Formula, Symmetry, Functional, Result
Ti5TaC5, C2/m, r2SCAN meta-GGA, Ti 3d PDOS at E_F (states/eV/Ti atom) 0.58; Ta 5d PDOS at E_F (states/eV/Ta atom) 0.17; C 2p PDOS at E_F (states/eV/C atom) 0.099
LaNi2Ga3, Cmcm, r2SCAN meta-GGA, La 5d PDOS at E_F (states/eV/La atom) 0.69; La 4f PDOS at E_F (states/eV/La atom) 0.073; Ni 3d PDOS at E_F (states/eV/Ni atom) 0.57; Ga 4s PDOS at E_F (states/eV/Ga atom) 0.017; Ga 4p PDOS at E_F (states/eV/Ga atom) 0.23
Au6 Ba1 Si2, P4/mmm, r2SCAN meta-GGA, 5p orbital population per Ba atom (occupied states) 6.0; occupied Ba 5p band centre relative to E_F -13.32 eV; 5d orbital population per Au atom (occupied states) 9.7; occupied Au 5d band centre relative to E_F -4.68 eV; 3p orbital population per Si atom (occupied states) 3.2; occupied Si 3p band centre relative to E_F -3.74 eV
Cl4 F1 Pa1, I4/m, r2SCAN+rVV10, electron effective mass along the c axis 45 mₑ
Al1 Cr1 O6 Sc2, R3, r2SCAN+U, d(log moment)/d(log volume) 0.16; bulk modulus 197 GPa
Au1 In1 Mg1, P-62m, r2SCAN meta-GGA, absorption cross section per unit volume of a small sphere in water from 400 to 700 nm 10 μm²/μm³; absorption cross section per unit volume of a small sphere in water from 700 to 1350 nm 2.2 μm²/μm³
Ag2 Ce1 Cs1 F8, I422, r2SCAN meta-GGA, ρλ along the worst axis 122 ×10⁻¹⁶ Ω m²; current spin polarisation P -100 %
Sr2CuO2Cl2 (strontium copper oxychloride), I4/mmm, r2SCAN shifted to the HSE06 gap, n(E ⊥ c) at 589 nm 2.17; c-axis refractive index at 589 nm 1.81
C10H15LiO2S, P-1, r2SCAN+rVV10, average atomic basin volume of lithium from Bader analysis 3.2 Å^3; average atomic basin volume of hydrogen from Bader analysis 6.9 Å^3; average atomic basin volume of carbon from Bader analysis 10.0 Å^3; average atomic basin volume of oxygen from Bader analysis 13.5 Å^3; average atomic basin volume of sulfur from Bader analysis 25.9 Å^3
Al2 H2 Sr1, P-3m1, r2SCAN meta-GGA, plasma frequency ω_p 1.38 eV; Fermi velocity v_F (rms) 5.03 ×10⁵ m/s; ρ·λ 136 ×10⁻¹⁶ Ω m²; minimum plasma energy ħω_p 1.17 eV; highest plasma frequency ω_p in any direction 1.47 eV; ρλ product along the best axis 125 ×10⁻¹⁶ Ω m²
Zr2Mn3Ir, R-3m, r2SCAN meta-GGA, ρλ along the worst axis 14.0 ×10⁻¹⁶ Ω m²; current spin polarisation P 16 %
Mg4Pt5Cu, P4/mmm, r2SCAN meta-GGA, electric field gradient (EFG) V_zz at copper nuclei -0.57 ×10²¹ V/m²; EFG asymmetry (Cu) 0.00; magnitude of e²qQ/h at the Cu site 3.01 MHz; highest nuclear quadrupole resonance frequency of copper 1.51 MHz